Compound  Space group  System  Method  Remark  Result
hexagonal La2O3  P-3m1  Ge on La's site next to N on O's site, in its lowest form at each charge  HSE06 hybrid DFT  not checked against measurements  V_rel (q = 0) 0.0 Å3; strain derivative of the formation energy in charge state 0 under tensile biaxial strain in the (001) plane 158 meV/%; formation energy change per unit tensile strain under [100] uniaxial stress, defect charge 0 27 meV/%
β-trisilicon tetranitride  P63/m, hexagonal  defect pair of the O interstitial and a P dopant on a Si site, μ_tot(q = +1) = 0 μB, μ_tot(q = 0) = 1 μB, q = 0 in a metastable atomic configuration  r2SCAN + one-dimensional multiphonon theory with HSE06 coupling  the pair isn't bound at some charges; the carrier changes its orbital on the way; from an extrapolated curve; near or past the s-wave limit, so it only shows fast capture; such values missed their lab check badly, and real capture can be far faster  electron-capture cross section of the +1 charge state at 300 K, direct multiphonon process 7.1e-13 cm²
unsupported (100) nanosheet comprising 6 cationic layers of orthorhombic Pca21-Hf0.5Zr0.5O2  -  polar axis along c, Hf and Zr occupying alternate planes, 1×2 surface supercell, bare, 1 Be dopant(s) on Hf sites + 1 O vacancy per 51 Å², dopants in the central layers of the film  r2SCAN+rVV10  not checked against measurements; the doped film is only metastable; includes a rearrangement of a face; its sign can depend on which middle layer the dopants took  ΔE_vac(doped) − ΔE_vac(undoped), both taken as the originally higher-E_vac face minus the originally lower one 0.61 eV
SiO2 (nitrided) on SiC (4H polytype, polar planes)  -  O vacancy (charge 0; 0.6 Å into the amorphous SiO2 from the interface at the C face (000-1) of 4H-SiC; nearest its centre are Si at 1.0 Å, C at 1.2 Å and O at 1.8 Å) in a stack  PBEsol on HSE06 geometries  atoms' shifts narrowly missed their lab check; one small model of the interface; a lower structure may be missing  defect-induced initial-state Si 2p core-level shift for one atom 2.6 Å from the defect center 0.15 eV; defect-induced initial-state Si 2p core-level shift for one atom 2.9 Å from the defect center 0.12 eV; defect-induced initial-state Si 2p core-level shift for one atom 3.1 Å from the defect center 0.10 eV; average initial-state N 1s BE shift due to the defect for 2 atoms 3.1 Å from its center 0.04 eV; defect-induced initial-state O 1s core-level shift for one atom 3.3 Å from the defect center -0.05 eV; defect-induced initial-state N 1s core-level shift for one atom 3.4 Å from the defect center 0.03 eV
diffusion of the O self-interstitial along the Σ13 (510)[001] symmetric tilt grain boundary in rock-salt MgO  -  in the 0 charge state  DD-PBE0  the same calculation in r2SCAN missed its lab check; not relaxed in its magnetic state  defect formation energy at the boundary minus that of the same defect in bulk MgO -2.18 eV
bare monoclinic ZrO2(001)  -  ordered monolayer of the alcohol C18H38O (R-OH → RO* + H*, R = octadecyl, H* on a surface anion), 3.73 molecules per nm², 1 per cell  BEEF-vdW on rev-vdW-DF2 geometries  not checked against measurements; the surface may rebuild to a lower form  grafting energy per molecule from the vapour onto the ungrafted surface (favourable when negative) -2.49 eV
reaction Si3H8* → SiH3SiH2* + SiH3* on Si-terminated TaSi2(10-12) precovered with 7.9 CH3 per nm²  -  cell cross-section 1.53 nm^2  rev-vdW-DF2  the layer has a lower arrangement that the search missed; the surface itself rearranges; counts from the reactant's rearranged layer; the top may be too high, as its layer is in a higher form than the reactant's; further bonds break past the saddle  stretched Si–Si distance of the dissociating bond in the transition state 2.66 Å; ν_imag of the transition state (magnitude, slab frozen) 115 1/cm; net Bader charge of the adsorbate at the transition state -0.59 e; ZPVE correction to the forward barrier height -0.04 eV
V_W near the a-HfO2/1L-WS2 interface  -  3.1 Å from interface 2 on the monolayer WS2 side, 6-fold S-coordinated site  HSE06+D3(BJ)  one site in one model; a metastable level; the carrier is trapped on other atoms nearby; not converged with the cell's size; this method missed its lab check  trap energy above the valence band of 1L WS2, +1/0 transition 0.70 eV; (+1/0) thermodynamic charge transition level referenced to the conduction-band minimum of monolayer WS2, positive downward 1.36 eV; Et − Ev (+1/0), a-HfO2 2.06 eV; Ec − E(+1/0), amorphous HfO2 3.50 eV